DFT results

formula, symmetry, system, method, remark, result
gas-phase dissociative ionization e⁻ + InH(NMe3) → InH + NMe3⁺ + 2 e⁻, -, -, ωB97M-V//ωB97X-D3(BJ), not checked against measurements, thermodynamic threshold (T = 0 K) 8.24 eV
amorphous InGaZnO4 (quenching rate = 270 K/ps) with one O atom replaced by N, -, "EF = E_CBM, chemical potentials from ½N2 and ½O2, O site with bonds of 1.87 Å to Ga, 2.03 and 2.05 Å to Zn and 2.26 Å to In before substitution", DD-PBE0, "a learned potential made the glass; not checked against measurements, and a related check on crystals missed; a single hole may be bound too weakly; one site in one model", energy of formation for charge state 0 5.01 eV
Ta(NMe2)5 adsorbed on a free monolayer of WSe2, -, "coverage 0.66 per nm², intact", ωB97M-V//r2SCAN+rVV10, not checked against measurements, adsorbate binding energy Eb (more negative = stronger binding) -0.97 eV
Ta(NH3)Br* → Ta(NH3)* + Br* on the N-terminated ε-TaN(10-11) surface, -, -, rev-vdW-DF2, this method missed its lab check, "ETS − EIS, with the adsorbed reactant as initial state 0.28 eV"
the gas-phase dissociation ZrF2(OH)⁺ → ZrF(OH) + F⁺, -, -, ωB97M-V//ωB97X-D3(BJ), not checked against measurements; a ground state's spin is unsure, energy of dissociation at 0 K 17.10 eV
the reaction AlBrCl3* → AlBrCl2* + Cl* on Al-terminated γ-TiAl(110), -, -, r2SCAN+rVV10//rev-vdW-DF2, the same calculation in rev-vdW-DF2 missed its lab check; DFT didn't follow the whole path; the slab's lower magnetic state isn't used, "ETS − EIS, with the adsorbed reactant as initial state 1.10 eV"
Al7InN8, "Cm, no. 8", "substitutional H on the N site, chemically ordered alloy, 4b position with a first shell of 3 Al and 1 In at a mean radius of 1.92 Å", hybrid DFT (HSE06), a further charge may be stable, q_max (stable charge states) 2 e; lower limit of the stable charge states 0.00 e
an isolated pair of neutral Co and I atoms, -, "lowest electronic state found, spin-unrestricted", scalar-relativistic r2SCAN, -, net number of unpaired spins at a separation of 1.4 Å 2; net number of unpaired spins at a separation of 1.5 Å 2; net number of unpaired spins at a separation of 1.6 Å 2; net number of unpaired spins at a separation of 1.8 Å 2; net number of unpaired spins at a separation of 2 Å 2; net number of unpaired spins at a separation of 2.2 Å 2
adsorbed IrH(PF3)4 on the Si-terminated (011) facet of IrSi (axes chosen so that b < a < c), -, -, r2SCAN+rVV10//rev-vdW-DF2, the same calculation in rev-vdW-DF2 missed its lab check on binding energies, free energy of adsorption with harmonic vibrational contributions at 200 °C and 10 Pa 0.28 eV; free energy of adsorption with harmonic vibrational contributions at 300 °C and 10 Pa 0.58 eV; free energy of adsorption with harmonic vibrational contributions at 400 °C and 10 Pa 0.89 eV
amorphous Al2O3 with 7.2×10¹⁴ OH/cm², -, "reaction Ru(tmm)(CO)3 → Ru(tmm)(CO)2* + CO (Ru(tmm)(CO)3 = tricarbonyl(trimethylenemethane)ruthenium) at a full inhibitor layer of acetic acid (bound by AcOH + OH* → C2H3O2* + H2O; 5.4 per nm²), less one molecule per cell,, in-plane cell area 1.11 nm², pressure of the gas 10 Pa", transition-state theory on optB88-vdW//r2SCAN+rVV10, "not checked against measurements; from a constrained structure, not a true saddle; one patch of a glass that a learned potential made; the reference layer relaxed to a lower form; the slab has a lower form; with estimated vibrations", log10[k(250 °C)/s⁻¹] for the adsorbed precursor state reacting -17.8
α-cristobalite SiO2(101) with 4.9 F atoms per nm², -, "ligand transfer F* + SiCl(CH3)3 → Cl* + SiF(CH3)3, which hands Cl to a top Si atom (originally bonded to 3 O and 1 F), 1.63 nm² surface cell", rev-vdW-DF2//r2SCAN+rVV10, not checked against measurements, "ΔE_ads before reaction (negative if bound) -0.37 eV; net reaction energy including product desorption, relative to the separated reactants 0.12 eV; reaction energy with products still adsorbed, relative to the separated reactants -0.14 eV; ΔE_des of the gaseous product 0.27 eV"
Er-doped monoclinic Hf0.5Zr0.5O2 (P21/c) with Er on 12.5% of cation sites and charge-compensating vacancies on 3.12% of O sites, -, "fully relaxed, single Hf14Zr14Er4O62 SQS", r2SCAN+rVV10, -, cell angle beta 98.9 deg; average volume per cation 35.25 Å³
Cu + Cd system (two neutral atoms in free space), -, "lowest-lying state found, measured from the free-atom dissociation limit", scalar-relativistic Hartree-Fock, not checked against measurements, pair potential V(r) at r = 1.3 Å 42.72 eV; pair potential V(r) at r = 1.4 Å 27.61 eV; pair potential V(r) at r = 1.5 Å 18.00 eV; pair potential V(r) at r = 1.6 Å 11.82 eV; pair potential V(r) at r = 1.8 Å 5.169 eV; pair potential V(r) at r = 2 Å 2.282 eV
isolated slab of 6 cation layers cleaved from bulk Fm-3m fluorite CeO2 parallel to (111), -, pristine surface, r2SCAN+rVV10, the same calculation in HSE06 missed its lab check; the k-mesh can miss a band edge, depth of the bulk valence band maximum below the average of the two surface vacuum levels 6.67 eV
normal Si–Si bond in the vicinity of the Si0.75Ge0.25(001)/SiO2 interface (Si0.75Ge0.25 at the in-plane lattice constant of Si), -, "1.6 Å into the Si0.75Ge0.25 from interface 1, total charge 0, reaction: Si-Si + HCl → Si-Cl + H-Si", HISS, one path at one site in one model; not checked against measurements, ΔEIS vs. neutral site + HCl(g) 0.68 eV; EFS relative to neutral site + HCl(g) 1.17 eV
amorphous InGaZnO_x (In/Ga/Zn molar ratio 4/1/1), -, "Zn atom (bonded to 4 O; to 5 O without the defect; 2.38 Å from the defect) at interstitial H (charge -1; as a hydroxyl; nearest metals In at 2.3 Å, Zn at 2.4 Å, In at 2.6 Å, In at 2.7 Å and In at 3.4 Å)", DFT (r2SCAN), "such values missed their lab check; a learned potential made the glass; it may ionize in a larger cell; metals trap two of the electrons, and in HSE06 such forms are almost never as stable as charge +1; includes a lasting rearrangement of the glass", zinc-67 quadrupolar coupling C_Q 28.5 MHz; η (EFG) 0.82
bare C54-TiSi2(001), -, "reaction [CH3O]* + Ru(tmm)(CO)3 → [CH3O]Ru(tmm)(CO)2* + CO (Ru(tmm)(CO)3 = tricarbonyl(trimethylenemethane)ruthenium) at a full inhibitor layer of trimethoxy(propyl)silane (bound by Si(nPr)(OMe)3 → SiC5H13O2* + CH3O*; 1.3 per nm²), 1.57 nm² cell", r2SCAN+rVV10, not checked against measurements; other bonds change too; the by-product is still bonded; the slab has a lower form, relative energy of the intermediate still holding the byproduct (separated reactants = 0) 0.13 eV
gaseous Mg(acac)2(NH2Me), -, acac: acetylacetonato, PBE0-D3(BJ), -, "r_min(Mg–O), centre to ligand 1.975 angstrom; longest center-to-ligand Mg-O distance 2.016 angstrom; Mg-N bond length (central atom to ligand) 2.185 angstrom; IAO charge on the central Mg 1.64 e; net Bader charge on the Mg center 1.77 e"
"H-transfer step from adsorbed BH3 to the Ru(10-11) surface, BH3* → BH2* + H*", -, -, optB88-vdW//rev-vdW-DF2, not checked against measurements, ΔE_rxn (species adsorbed separately) -0.26 eV
amorphous InGaZnO_x (In/Ga/Zn molar ratio 2/1/1), -, "Ga atom (bonded to 5 O; 2.44 Å from the defect) at an O vacancy holding two H (charge +2; as one H on metal and a hydroxyl; the missing O was bonded to 4 In; nearest metals In at 2.0 Å, In at 2.3 Å, In at 2.4 Å, In at 2.7 Å and In at 3.6 Å)", LAK on r2SCAN geometries, such values missed their lab check; a learned potential made the glass, ⁷¹Ga QCC (C_Q) 18.4 MHz
amorphous InGaZnO_x (In/Ga/Zn molar ratio 1/3/6), -, "Zn atom (bonded to 4 O; 3.90 Å from the defect) at an O vacancy (charge +2; the missing O was bonded to 1 Ga and 3 Zn; nearest metals Ga at 2.1 Å, Zn at 2.4 Å, Zn at 2.4 Å, Zn at 2.6 Å and Zn at 2.9 Å)", HSE06 on r2SCAN geometries, such values missed their lab check; a learned potential made the glass; includes a lasting rearrangement of the glass, zinc-67 quadrupolar coupling C_Q -34.4 MHz
perovskite-phase SrTiO3 with Ca occupying 4 of the Sr sites in 8 formula units, -, "single quasirandom P1 structure, (110) thin film at a biaxial misfit strain of +2%, pseudocubic lattice parameters a ≤ b", DFT (LDA), not checked against measurements; for one orientation of the dopants, lattice constant a 3.808 angstrom; lattice parameter b 3.867 angstrom; cell length c 3.899 angstrom; V/Z 57.39 Å³
NHNH on the (111) surface of molybdenum, -, -, rev-vdW-DF2, this method missed its lab check, "adsorption energy ΔE_ads (exothermic negative) -3.03 eV; formation energy (reference species: NH3(g), H2(g)) 0.22 eV"
an extra Al atom in amorphous WO3, -, "charge +3, mean over cells", DFT (r2SCAN), a learned potential made the glass, Bader charge on the aluminum (Al) atom before migration 2.61 e; net spin moment at the initial site of the migration path 0 Bohr magnetons; dNN(Al) in the initial state of migration 1.77 angstrom; distortion energy of the amorphous matrix in the initial state of migration 4.62 eV
regular network Zn-O bond near the interface of a-InGaZn4O7 with an a-HfO2 overlayer, -, "1.9 Å into the amorphous InGaZn4O7 from interface 2, total charge 0, reaction: Zn-O + H2O → Zn-OH + H-O", HISS + transition-state theory with a kT/h prefactor, one path at one site in one model; not checked against measurements, log10(kf/s⁻¹) with zero-point energy correction at 125 °C 2.6; log10(kf/s⁻¹) with zero-point energy correction at 400 °C 7.1; log10(k_rev/s⁻¹) with zero-point energy correction at 125 °C 8.3; log10(k_rev/s⁻¹) with zero-point energy correction at 400 °C 10.4
aqueous cleavage of the Si-O bond of SiH(OSiH3)2-OSiH3 (a cluster model of hydrogen silsesquioxane) by acid hydrolysis with H3O⁺, -, "microsolvated by 3 extra waters, 1 mol/L etchant, associative route", PBE0-D3(BJ)/SMD//B3LYP-D4, "this method missed its lab check; probably too high, as the hydronium must stay beside the bond", "ΔG‡(25 °C, largest rise from reactants or any earlier minimum) 89.0 kJ/mol; log₁₀(k_TST/s⁻¹) per bond (25 °C, [etchant] = 1 M) -2.8"
Ni substituting for Al at the Σ5 (310)[001] symmetric tilt grain boundary in CsCl-type NiAl, -, 1.29 solute atoms per nm², PBEsol + Landauer transport, the same calculation in r2SCAN missed its lab check on pure metals' clean boundaries; may not be converged, "solute contribution to the specific grain boundary resistance -0.010 fΩ m²; resistance–area product (RA) 0.546 fΩ m²; mean electron reflectivity 35.5 %; area-normalised Landauer conductance, G/A 0.6496 ×10¹⁵ S/m²"
zinc monoxide (ZnO), -, "pair made of substitutional Mg on the Zn site and a vacant Zn site, charge -1, spin 1/2, about Cs symmetry, nucleus: Zn with 4 O at 1.93 to 2.00 Å, 2.0 Å from the atom with the most spin, mean of 2 alike", hybrid DFT (HSE06), the isotropic part lacks core polarization, isotropic hyperfine coupling constant of ⁶⁷Zn -18.1 MHz; b(⁶⁷Zn) (hyperfine convention A∥ = a + 2b) -1.67 MHz
gaseous TaOCl⁻, -, "doublet, anion of: chlorooxotantalum", ωB97X-D3(BJ), -, "harmonic frequency ω_1 (of 3 modes, lowest first) 103 cm-1; harmonic frequency ω_2 (of 3 modes, lowest first) 312 cm-1; harmonic frequency ω_3 (of 3 modes, lowest first) 967 cm-1"
(O2)_i in amorphous In–Ga–Zn–O (In:Ga:Zn = 1:2:1), -, "charge -2, as a peroxide ion, with O bonded to Ga at 1.97 Å, Ga at 2.03 Å, and O bonded to Ga at 1.90 Å, Zn at 2.14 Å", DFT (r2SCAN), a learned potential made the glass, d_O–O 1.471 angstrom; wavenumber of the highest harmonic normal mode of the defect in a frozen host 883 cm-1; average Bader charge of those O atoms -0.71 e
"(Sc, Ta) co-doped rutile TiO2 with 4 Sc and 4 Ta on Ti sites in 8 formula units", -, "most favorable arrangement found, cell and ions relaxed, space group P-421m, axes referred to ideal rutile, a ≤ b", PBEsol on r2SCAN+rVV10 geometries, this method missed its lab check, high-frequency dielectric constant along a 5.17; relative permittivity at optical frequencies for E ∥ b 5.17; optical-frequency dielectric constant for E ∥ c 5.62
amorphous Cu65Si35, -, melt-quenched, LDA on PBEsol geometries, a learned potential made the glass, electronic density of states at the Fermi energy 0.27 states/(eV atom)